Q: What does HSE06 give for the Sn_{Si}–Al_{Si} complex in α-quartz SiO2 (charge 0, spin 1/2, about C1 symmetry, nucleus: O with 1 Si at 1.61 Å and 1 Al at 1.71 Å, 2.52 Å from the atom with the most spin) (remark: HSE06, which gave the structure, may spread the hole too far)?
A: The isotropic hyperfine parameter a for ¹⁷O is -24.3 MHz, the ¹⁷O anisotropic hfi parameter (A∥ − a)/2 is -30.1 MHz, the ¹⁷O nuclear quadrupole coupling e²Qq/h is 3.18 MHz, the asymmetry parameter of the electric-field-gradient (EFG) tensor is 0.79, the Voronoi spin population of the atom is 0.178 electrons and the net s-electron spin within the atom's projector augmented-wave sphere is 0.004 electrons.

Q: What does PBEsol on HSE06 geometries give for the Va_{Mg}–Ga_{Mg} complex in MgO (charge +2, spin 3/2, about C2v symmetry, nucleus: O with 5 Mg at 2.09 to 2.20 Å, 2.97 Å from the atom with the most spin, mean of 2 alike)?
A: The isotropic hyperfine parameter a for ¹⁷O is -7.45 MHz, the ¹⁷O anisotropic hfi parameter (A∥ − a)/2 is -16.0 MHz, the ¹⁷O nuclear quadrupole coupling e²Qq/h is -5.28 MHz and the Voronoi spin population of the atom is 0.418 electrons.

Q: What does r²SCAN on HSE06 geometries give for Os_{Al} in α-Al2O3 (R-3c) (charge -2, spin 1/2, about C1 symmetry, nucleus: O with 3 Al at 1.74 to 1.89 Å and 1 Os at 2.39 Å, 2.39 Å from the atom with the most spin) (remark: this charge is never the stable one; in a test radical the isotropic part was over 25% off the all-electron value)?
A: The isotropic hyperfine parameter a for ¹⁷O is -158 MHz and the ¹⁷O anisotropic hfi parameter (A∥ − a)/2 is -21.3 MHz.

Q: What does PBEsol on HSE06 geometries give for Al on Zr's site next to Ga on Hf's site in HfZrO4 (Pc) (polar orthorhombic phase, Hf and Zr in alternate (001) planes, charge -1, spin 1/2, about C1 symmetry, nucleus: O with 1 Zr at 2.02 Å and 2 Hf at 2.02 to 2.11 Å, 2.82 Å from the atom with the most spin) (remark: this charge is never the stable one)?
A: The isotropic hyperfine parameter a for ¹⁷O is -1.49 MHz, the ¹⁷O anisotropic hfi parameter (A∥ − a)/2 is -3.60 MHz, the ¹⁷O nuclear quadrupole coupling e²Qq/h is -0.97 MHz and the Voronoi spin population of the atom is 0.021 electrons.